With HSE06 on r²SCAN geometries, we obtain for interstitial Zn at the perfect screw dislocation in GaAs (F-43m) (Burgers vector 1/2⟨110⟩, line along ⟨110⟩, core structure: glide set, reconstructed with a double period, one defect per 16.0 Å of line) (remark: the same calculation in r2SCAN missed its lab check in Si) a binding energy to the dislocation (positive = attractive) for a mid-gap Fermi level, charge state 0 at the core and +2 in the bulk of 2.16 eV and a binding energy to the dislocation in charge state 0 (positive = attractive) of 2.37 eV.

With harmonic transition-state theory on rev-vdW-DF2, we obtain for the reaction Zr(N(CH3)2)3(Cp)* → Zr(N(CH3)2)3* + (Cp)* on Si-terminated ZrSi2(021) (axes c < a < b) (remark: this method missed its lab check on barriers; the path may rise further; only an estimate, as no saddle converged) a log10(k1/s⁻¹), forward step, T = 200 °C of 4.2, a log10(k1/s⁻¹), forward step, T = 300 °C of 6.0, a log10(k1/s⁻¹), forward step, T = 400 °C of 7.3, a log10 of the reverse reaction rate per site in s⁻¹ at unit coverages and 300 °C of 0.4 and a log10 of the reactive uptake coefficient per gas-surface collision at T = 300 °C of -3.4.

Calculations on a C vacancy with added 4 H near the interface of SiO2 on the polar faces of 4H-SiC (4H-SiC(0001) Si-face/SiO2, interface no. 1, 3.8 Å on the semiconductor side) with r²SCAN (remark: one site in one model; a metastable level in HSE06; the same calculation in HSE06 missed its lab check) yield an E(+2/+1) − EV in terms of the 4H-SiC valence band edge of 1.04 eV.

Calculations on the gas-phase dissociation ZrCp(NMe2)3⁺ → ZrCp(NMe2)2 + NMe2⁺ (rearranged) with ωB97M-V//ωB97X-D3(BJ) (remark: not checked against measurements) yield a ΔE of dissociation at 0 K of 2.63 eV.

Calculations on the etch step (*Si)(*SiH)Si(OH)2 + H2O2(g) → (*Si)Si(OH)3 + *SiH(OH) (H2O2 breaking the Si-Si chain bond; once the site has reacted with 1 H2O) on H/Si(110) at a coverage of one H on every top-layer Si atom (lateral cell size: 1.25 nm²) with r²SCAN+rVV10 yield a change in perpendicular dipole moment per cell from the starting surface to the end of the step (positive towards the vacuum, any evolved gas removed) of 0.01 e Å.

Calculations on wurtzite ZnO with Sc on 12.5% of the cation sites and compensating vacancies on 6.25% of the cation sites (stress-free, one quasi-random Zn39Sc6O48 cell) with r²SCAN (remark: not checked against measurements) yield a k_t² of 14.4 %.

With LAK on r²SCAN geometries, we obtain for an O atom (bonded to 2 In and 2 Zn; 2.97 Å from the defect) at an O vacancy holding one H (charge -1; as H on metal; the missing O was bonded to 1 In and 2 Zn; nearest metals Zn at 1.9 Å, Zn at 2.0 Å, In at 2.4 Å, In at 2.7 Å and Zn at 2.8 Å) in non-crystalline In–Ga–Zn oxide with [In]:[Ga]:[Zn] = 5:1:6 (remark: such values missed their lab check; a learned potential made the glass; metals trap two of the electrons, and in HSE06 such forms are almost never as stable as charge +1; the sign means little, as η is near 1) a ¹⁷O QCC (C_Q) of 2.53 MHz.

Calculations on SiH3Cl adsorbed on silicon-terminated RhSi(011) with the MnP structure (lattice axes b < a < c) and a precoverage of 20.2 Rh per nm² (periodic surface cell of 1.58 square nanometres) with rev-vdW-DF2 (remark: an adsorbed state may be short-lived; it may split as it lands) yield a total net Bader charge summed over the adsorbate atoms of 0.06 e, a ΔWF on adsorption of -0.46 eV and a highest harmonic vibrational frequency of the adsorbate of 2215 cm⁻¹.

Calculations on the gas-phase oxidative addition Rh(C2H4)2(acac) + N2H4 → Rh(C2H4)2(acac)(NH2)2 (acac: acetylacetonate) with PW6B95-D3(BJ)//ωB97X-D3(BJ) (remark: the same calculation in ωB97M-V missed its lab check on activation energies; spin-contaminated) yield a ΔH‡(298 K) relative to separated reactants on the singlet surface of 195.4 kJ mol⁻¹.

With r²SCAN+rVV10, we obtain for W(NtBu)2(NMe2)2 adsorbed on fluorinated rutile TiO2(110), with 5.2 terminal F and 5.2 bridging F per nm² (molecular adsorption, coverage 0.65 nm⁻²) (remark: not checked against measurements; the gap nearly closes, so it's sensitive to the cell and method; depends on the slab's thickness; the surface is metastable, as it has a lower form) an adsorption energy, negative when adsorption is favourable of -1.49 eV.

Calculations on the aqueous cleavage of the Si-H bond of SiH-H on an edge of a ten-atom cage cut from silicon and capped with H, as on a (100) face (a cluster model of silicon) by water (helped by NH3) (associative pathway, 3 additional explicit waters, etchant concentration 1 mol/L) with r²SCAN-D4/SMD//B3LYP-D4 (remark: this method missed its lab check) yield a Gibbs energy of activation at 25 °C taken as the largest increase from the reactants or any preceding minimum of 79.4 kJ mol⁻¹ and a log10 of the per-bond transition state theory rate in s⁻¹ at 25 °C in 1 M etchant of -1.1.

Calculations on InSb (F-43m) with N on 6.25% of the Sb sites (9.0×10²⁰ cm⁻³) (periodic array of neutral dopants, at the undoped r2SCAN+rVV10 lattice, no spin-orbit coupling) with HSE06 on r²SCAN geometries (remark: not checked against measurements; the doped cell's gap is inverted; the doped cell is a semimetal) yield an Ω_cell × rms electron–dopant matrix element Mkk′ for k and k′ 0.96 Å⁻¹ apart at 0.72 eV from the band edge of 160 eV Å³.

Calculations on the aqueous cleavage of the Si-O bond of SiF3-OSiH3 (a cluster model of SiO2) by F⁻ (no further explicit waters, etchant at 1 mol/L, associative path) with LC-ωPBE-D3(BJ)/SMD//B3LYP-D4 (remark: this method missed its lab check; no saddle was found, so a constrained structure stands in for it; with so few waters the separated reactants lie too high, so the etchant seems too reactive) yield a Gibbs energy at 25 °C of the second transition state, where the silicon–oxygen bond breaks, referenced to infinitely separated reactants of 46.6 kJ mol⁻¹.

Calculations on an O atom (neighbours Ga at 1.81 Å (which has 4 O), In at 2.07 Å (4 O), In at 2.42 Å (6 O); 2.03 Å from the defect) at an O vacancy (charge +2; the missing O was bonded to 1 In and 2 Ga; nearest metals Ga at 2.0 Å, In at 2.4 Å, Ga at 3.0 Å, Ga at 3.1 Å and Ga at 3.2 Å) in amorphous In-Ga-Zn oxide (In:Ga:Zn = 1:2:1) (1 eV broadening, energy scale calibrated to ZnO's measured peak) with r²SCAN with a full core hole (remark: not checked against measurements; a learned potential made the glass) yield a peak absorption cross section at the oxygen K edge (1st peak out of 4) of 1.11 Mb, a peak absorption cross section at the oxygen K edge (2nd peak out of 4) of 0.71 Mb, a σ_abs at the 3rd of 4 O K-edge peaks of 0.71 Mb and an O K-edge XAS peak cross-section (peak 4 of 4) of 0.46 Mb.

Calculations on a C atom (in C2H6AlO; bonded to 3 H and Al) of the adsorbed product of the step O-AlMe2* + H2O2 → O-AlMe(OMe)* + H2O (earlier: AlMe3 monomer binds at O-H and loses Me as CH4) on hydroxylated α-Al2O3(0001), with 15.3 bridging OH per nm² (coverage 0.73 per nm²) with r²SCAN+rVV10 (remark: the product may have lower forms) yield a minimum C–H bond length of 1.09 Å, a length of the longest carbon–hydrogen bond of 1.10 Å, a C-Al bond distance of 1.97 Å and a height z (z = 0 at the top heavy atom of the adsorbate-free surface) of 2.7 Å.

Calculations on the reaction InMe3 → InMe2* + Me* (dissociative adsorption) on bare (10-10) surface of wurtzite ZnO (1.34 nm² simulation cell) with r²SCAN+rVV10 yield a ZPE contribution to the surface reaction barrier Ea, referenced to the adsorbed reactant of -0.03 eV, a ZPE correction to the transition state energy, referenced to the separated reactants of -0.02 eV, a ΔE_ZPE of adsorption, prior to reaction of 0.01 eV and a zero-point energy correction to the reaction energy from the separated reactants to the product of -0.01 eV.

With r²SCAN, we obtain for polar o-phase Hf0.5Zr0.5O2 (Pca2_1) doped with La on 6.25% of cation sites, with 1.56% of the O sites vacant for charge compensation and a further 1.56% vacant uncompensated (mechanically free, single SQS configuration Hf15Zr15La2O62, uniform polarization flip, spacer layers turn polar and polar layers turn into spacers) (remark: the same calculation in r2SCAN+rVV10 missed its lab check; real films switch at far lower fields) an intrinsic coercive field for forward switching, from the steepest slope of the energy path of 9.4 MV/cm and a homogeneous-switching coercive field from the path's steepest slope, backward of 6.1 MV/cm.

Calculations on [Sn(C2H9N2)(OH)(H2O)3]²⁺ in aqueous solution (roughly square pyramidal, singlet, ligand bound by 1 amine N, protonated at amine N; ligand, in any protonation state: ethylenediamine) with B3LYP-D4/C-PCM with no outer waters yield an O–H bond length for the most positively charged H of 0.972 Å, a zero-point energy (ZPE) of 554.6 kJ mol⁻¹ and a tin coordination number (CN) of 5.

With r²SCAN+rVV10, we obtain for an isolated Ag adatom on the bare Si–O–Si-reconstructed α-quartz SiO2(0001) slab (remark: this method missed its lab check on metal adatoms) an adatom adsorption energy, E_ads = E(slab+atom) − E(slab) − E(atom) of -0.226 eV.

With r²SCAN+rVV10, we obtain for the band of the bend of CH bonded to two C and Co (mixed with the C-C stretch of CH bonded to two C and Co; the 3rd highest in wavenumber of 6 such; 2 modes per cell) at the reacting site after the step CoCp(CO)2 → Co(C5H5)(CO)* + CO* on Ir(111) with no preadsorbed species (slab model with a cell area of 1.0 nm²) (remark: not checked against measurements; the product may have lower forms) an absolute IR intensity A per cell (E-field perpendicular to the surface) of 0.6 km/mol.

With rev-vdW-DF2 + harmonic transition-state theory, we obtain for inward diffusion of O at the Al/Co-terminated CoAl(110) surface (the most weakly bound atom of an adsorbed layer of 4.4 O atoms/nm² (3 per cell), with the others left on the surface, from its most stable site on the surface to that up to 2.15 Å deep) (remark: not checked against measurements; a lower route may have been missed; the saddle leads to a state with another adatom moved) a log10 of the rate coefficient in 1/s at 200 °C of -10.2, a log10 of the rate coefficient in 1/s at 300 °C of -6.2 and a log10 of the rate coefficient in 1/s at 400 °C of -3.3.

Calculations on a C atom (in C2H5Zn; bonded to 2 H, C and Zn) of the adsorbed product of the step C-H* + ZnEt2 → C-ZnEt* + C2H6 on diamond(111):H with one H bonded to every top-layer C (at a coverage of 1.14/nm²) with r²SCAN+rVV10 (remark: the product may have lower forms) yield a minimum C–H bond length of 1.09 Å, a length of the longest carbon–hydrogen bond of 1.10 Å, a bond length d(C-C) of 1.53 Å, a C-Zn bond distance of 1.94 Å and a height z (z = 0 at the top heavy atom of the adsorbate-free surface) of 3.9 Å.

Calculations on adsorbed Si2H6 → adsorbed SiH3SiH2 + adsorbed H on Ni/Si-terminated NiSi(111) bearing 1.9 Me-amd ligands per nm² (1.54 nm² cell, Me-amd: N,N'-dimethylacetamidinate) with RPBE//rev-vdW-DF2 (remark: an adsorbed state may be short-lived; the layer rearranges into a higher form than its reference, and a lower one may exist; the search may have missed a lower arrangement of the layer; getting through the layer probably has a higher barrier; the reactant is unbound in this method, so this means little) yield an Ea from the adsorbed reactant of 0.26 eV.

Calculations on the surface reaction AlI4* → AlI3* + I* on aluminum-terminated D023-ZrAl3(110) with rev-vdW-DF2 (remark: this method puts whole depositions too far uphill) yield a reaction energy relative to isolated adsorbed species, without coadsorbate interactions of -1.34 eV.

Calculations on interstitial H near the interface of Si3N4 on the polar faces of Al0.25Ga0.75N (5.7 Å into the amorphous Si3N4 from interface 2, the N face, (000-1), of Al0.25Ga0.75N against Si3N4, bonded to 1 N at charge +1, bonded to 1 Si at charge -1, Fermi level at the VBM of Al0.25Ga0.75N, against H2 molecules) with r²SCAN (remark: one site in one model; the defect moves or rebonds away from this site; its depth differs with its charge; not checked against measurements) yield a formation energy of the -1 charge state of 2.43 eV.

With PBEsol ΔSCF on r²SCAN+rVV10 geometries, we obtain for a C atom (bonded to 3 H and Ga; C-Ga 1.94 Å) of intact adsorbed GaMe3 on a-HfO2 with F coverage of 6.7 nm⁻² (at a coverage of 0.84/nm²) (remark: its lab check passed, but had no case like this; one small patch, and a learned potential made the glass; the surface is metastable, as it has a lower form) an EB(C 1s) (adsorbate-free surface E_vac = 0, calibrated to one experimental line) of 288.83 eV.

Calculations on an O vacancy with added H near the interface of Al2O3 on Ga-terminated GaAs(001) (0.1 Å into the amorphous Al2O3 from interface 1, the upper cation-terminated (001) face of GaAs against Al2O3) with HSE (remark: one site in one model; a metastable level; this method missed its lab check) yield a (0/-1) charge transition level above the VBM of GaAs of 0.74 eV.

Calculations on Ga_Hf defect near the interface between amorphous HfO2 and the amorphous In3GaZn2O8 beneath it (distance to interface 1 = 5.8 Å, in a-HfO2, O coordination number 6) with r²SCAN (remark: one site in one model; one charge is only metastable; involves a charge at which the stack's own anions bond to each other; the same calculation in HSE06 missed its lab check) yield a +1/-1 CTL referenced to the VBM of amorphous In3GaZn2O8 of -0.03 eV.

Calculations on the 24 Ga atoms in a-InGaO (In:Ga = 2:1) (quenched structure 3, no defects) with r²SCAN (remark: such values missed their lab check; a learned potential made the glass) yield an average absolute nuclear quadrupole coupling constant C_Q of ⁷¹Ga across all sites of 18.8 MHz, a magnitude of the ⁷¹Ga quadrupole coupling constant C_Q averaged over the 12 atoms with 4 O nearest neighbors of 18.3 MHz and a magnitude of the ⁷¹Ga quadrupole coupling constant C_Q averaged over the 10 atoms with 5 O nearest neighbors of 20.9 MHz.

With binary-encounter-Bethe (BEB) theory on G0W0 levels//ωB97X-D3(BJ), we obtain for gaseous Mo(CF3)F5 (name: pentafluoro(trifluoromethyl)molybdenum) (remark: not checked against measurements) a maximum total ionisation cross section by electron impact of 14.7 Å² and an electron energy at which the ionization cross section peaks of 118 eV.

With HSE, we obtain for the (Ta_Hf–Y_Zr) defect complex in HfZrO4 (Pc, no. 7) (atomically ordered alloy, global-minimum geometry for each charge state q) (remark: the supercell may bias an open shell's anisotropy; not checked against measurements) a rate of change of the formation energy with equibiaxial tensile strain in (001), charge -1, Fermi level at the top of the valence band of -74 meV/% and a dE^f/dε under [100] uniaxial tension, charge state -1, EF = EV of 14 meV/%.

Calculations on an O atom (bonded to 3 Al at 1.75 to 1.93 Å; 1.2 Å from the defect's centre; 3.1 Å into the amorphous Al2O3 from the interface) at an O vacancy (charge +2; 3.1 Å into the amorphous Al2O3 from the interface) in a stack of amorphous HfO2 on amorphous Al2O3 with r²SCAN ΔSCF on HSE06 geometries (remark: atoms' shifts narrowly missed their lab check; one small model of the interface; atoms move off their sites; the defect has rebonded away from its first site) yield an O 1s chemical shift from the average binding energy in the bulk-like region of the amorphous Al2O3 in the absence of the defect of 1.11 eV.